Simulation summary

Calculations on rhombohedral Si2GeSn [R3m] with DFT-PBE yield a density of states within about 0.2 eV of the Fermi energy of 0.058 states/eV per atom.